DFT results

compound	case	method	remark	result
amorphous In-Zn oxide (In:Zn = 2:1)	O atom (bonded to 2 In and 2 Zn at 2.06 to 2.15 Å), defect-free, quenched sample 4	HSE06 on r2SCAN geometries	such values missed their lab check; a learned potential made the glass	¹⁷O quadrupole coupling constant (C_Q) -1.52 MHz
non-crystalline In–Ga–Zn oxide with [In]:[Ga]:[Zn] = 2:3:1	O atom (bonded to 2 In and 2 Zn; 3.32 Å from the defect) at an O vacancy holding one H (charge +1; as H on metal; the missing O was bonded to 1 In, 1 Ga and 2 Zn; nearest metals Zn at 1.9 Å, Zn at 2.0 Å, Ga at 2.1 Å, In at 2.4 Å and In at 3.3 Å)	r²SCAN	such values missed their lab check; a learned potential made the glass	¹⁷O quadrupole coupling constant (C_Q) -1.82 MHz; quadrupolar asymmetry 0.87
amorphous In-Ga mixed oxide with a molar In-to-Ga ratio of 2:1	O atom (bonded to 4 In; to 3 In without the defect; 3.45 Å from the defect) at interstitial H (charge -1; as a hydroxyl; nearest metals Ga at 2.4 Å, In at 2.6 Å, Ga at 2.8 Å, In at 3.0 Å and In at 3.1 Å)	LAK on r2SCAN geometries	such values missed their lab check; a learned potential made the glass; metals trap two of the electrons, and in HSE06 such forms are almost never as stable as charge +1	¹⁷O quadrupole coupling constant (C_Q) 2.42 MHz
amorphous In-Ga mixed oxide with a molar In-to-Ga ratio of 1:1	O atom (bonded to 4 In; 3.08 Å from the defect) at interstitial H (charge -1; as a hydroxyl; nearest metals Ga at 2.3 Å, Ga at 2.5 Å, In at 2.5 Å, In at 3.2 Å and In at 3.2 Å)	HSE06 on r2SCAN geometries	such values missed their lab check; a learned potential made the glass; metals trap two of the electrons, and in HSE06 such forms are almost never as stable as charge +1; includes a lasting rearrangement of the glass; the sign means little, as η is near 1	¹⁷O quadrupole coupling constant (C_Q) 3.21 MHz
amorphous Ga-Zn mixed oxide with a molar Ga-to-Zn ratio of 1:1	O atom (bonded to 3 Ga; 3.50 Å from the defect) at an O vacancy holding one H (charge -1; as H on metal; the missing O was bonded to 1 Ga and 2 Zn; nearest metals Zn at 1.5 Å, Zn at 2.1 Å, Ga at 2.7 Å, Ga at 2.9 Å and Ga at 3.4 Å)	LAK on r2SCAN geometries	such values missed their lab check; a learned potential made the glass; metals trap two of the electrons	¹⁷O quadrupole coupling constant (C_Q) 4.78 MHz
non-crystalline In–Ga–Zn oxide with [In]:[Ga]:[Zn] = 1:4:1	O atom (bonded to 1 In, 1 Ga and 1 Zn; 2.91 Å from the defect) at an O vacancy holding one H (charge -1; as H on metal; the missing O was bonded to 3 Ga; nearest metals Ga at 1.7 Å, Ga at 1.7 Å, Ga at 1.7 Å, Ga at 3.5 Å and Ga at 3.7 Å)	HSE06 on r2SCAN geometries	such values missed their lab check; a learned potential made the glass; metals trap two of the electrons, and in HSE06 such forms are almost never as stable as charge +1; the sign means little, as η is near 1	¹⁷O quadrupole coupling constant (C_Q) -4.73 MHz
amorphous In-Ga-Zn oxide (In:Ga:Zn = 4:1:1)	O atom (bonded to 2 In and 1 Ga at 1.89 to 2.24 Å), defect-free, quenched sample 5	r²SCAN	such values missed their lab check; a learned potential made the glass	¹⁷O quadrupole coupling constant (C_Q) 4.84 MHz; quadrupolar asymmetry 0.57
amorphous Ga-Zn oxide (Ga:Zn = 5:1)	O atom (bonded to 3 Ga and 1 Zn; 3.88 Å from the defect) at an O vacancy (charge +2; the missing O was bonded to 2 Ga and 2 Zn; nearest metals Ga at 2.2 Å, Ga at 2.4 Å, Zn at 2.5 Å, Zn at 2.8 Å and Ga at 3.4 Å)	LAK on r2SCAN geometries	such values missed their lab check; a learned potential made the glass	¹⁷O quadrupole coupling constant (C_Q) 4.01 MHz
non-crystalline In–Ga–Zn oxide with [In]:[Ga]:[Zn] = 1:1:2	O atom (bonded to 4 Zn; 2.90 Å from the defect) at an O vacancy holding one H (charge -1; as H on metal; the missing O was bonded to 1 In, 1 Ga and 2 Zn; nearest metals In at 2.0 Å, Zn at 2.0 Å, Zn at 2.1 Å, Ga at 2.2 Å and Zn at 3.4 Å)	r²SCAN	such values missed their lab check; a learned potential made the glass; metals trap two of the electrons, and in HSE06 such forms are almost never as stable as charge +1	¹⁷O quadrupole coupling constant (C_Q) 2.68 MHz; quadrupolar asymmetry 0.60
amorphous In-Ga-Zn oxide (In:Ga:Zn = 5:1:6)	O atom (bonded to 1 In and 3 Zn at 1.92 to 2.18 Å), defect-free, quenched sample 6	HSE06 on r2SCAN geometries	such values missed their lab check; a learned potential made the glass	¹⁷O quadrupole coupling constant (C_Q) -1.78 MHz
amorphous In-Zn mixed oxide with a molar In-to-Zn ratio of 1:5	O atom (bonded to 2 In and 2 Zn; 3.00 Å from the defect) at an O vacancy holding two H (charge 0; as two H on metals; the missing O was bonded to 2 In and 2 Zn; nearest metals Zn at 1.9 Å, In at 2.2 Å, In at 2.5 Å, Zn at 2.7 Å and Zn at 3.6 Å)	r²SCAN	such values missed their lab check; a learned potential made the glass	¹⁷O quadrupole coupling constant (C_Q) 2.64 MHz; quadrupolar asymmetry 0.16
amorphous Ga-Zn mixed oxide with a molar Ga-to-Zn ratio of 1:5	O atom (bonded to 4 Zn; 2.58 Å from the defect) at an O vacancy (charge +2; the missing O was bonded to 1 Ga and 3 Zn; nearest metals Zn at 2.2 Å, Zn at 2.4 Å, Zn at 2.8 Å, Ga at 2.9 Å and Ga at 3.1 Å)	HSE06 on r2SCAN geometries	such values missed their lab check; a learned potential made the glass; includes a lasting rearrangement of the glass	¹⁷O quadrupole coupling constant (C_Q) -2.72 MHz
amorphous In-Zn mixed oxide with a molar In-to-Zn ratio of 1:2	O atom (bonded to 1 In and 2 Zn; to 1 In and 3 Zn without the defect; 2.98 Å from the defect) at interstitial H (charge -1; as a hydroxyl; nearest metals Zn at 2.5 Å, Zn at 2.7 Å, In at 2.8 Å, Zn at 2.8 Å and In at 3.1 Å)	LAK on r2SCAN geometries	such values missed their lab check; a learned potential made the glass; it may ionize in a larger cell; metals trap two of the electrons, and in HSE06 such forms are almost never as stable as charge +1; includes a lasting rearrangement of the glass	¹⁷O quadrupole coupling constant (C_Q) -1.28 MHz
amorphous InGaZnO4 (cooled at 270 K/ps)	O atom (bonded to 1 In, 1 Ga and 2 Zn; 3.18 Å from the defect) at an O vacancy with one H 4.6 Å away (charge +1; as H on metal; the missing O was bonded to 1 In and 3 Zn; the metals nearest to the vacant site are Zn at 1.9 Å, Zn at 2.3 Å, In at 2.6 Å, Zn at 2.9 Å and Ga at 3.2 Å)	LAK on r2SCAN geometries	such values missed their lab check; a learned potential made the glass; includes a lasting rearrangement of the glass	¹⁷O quadrupole coupling constant (C_Q) 2.49 MHz
amorphous In-Ga oxide (In:Ga = 3:1)	O atom (bonded to 2 In and 1 Ga; 3.75 Å from the defect) at interstitial H (charge -1; as a hydroxyl; nearest metals In at 2.4 Å, Ga at 2.6 Å, In at 2.6 Å, In at 2.7 Å and In at 2.8 Å)	r²SCAN	such values missed their lab check; a learned potential made the glass; it may ionize in a larger cell; metals trap two of the electrons, and in HSE06 such forms are almost never as stable as charge +1	¹⁷O quadrupole coupling constant (C_Q) 6.22 MHz; quadrupolar asymmetry 0.54
non-crystalline In–Ga–Zn oxide with [In]:[Ga]:[Zn] = 1:1:4	O atom (bonded to 2 In and 2 Zn; 3.32 Å from the defect) at an O vacancy holding two H (charge 0; as two H on metals; the missing O was bonded to 2 In and 2 Zn; nearest metals In at 2.0 Å, Zn at 2.1 Å, Zn at 2.2 Å, In at 2.9 Å and Ga at 3.1 Å)	LAK on r2SCAN geometries	such values missed their lab check; a learned potential made the glass	¹⁷O quadrupole coupling constant (C_Q) 2.65 MHz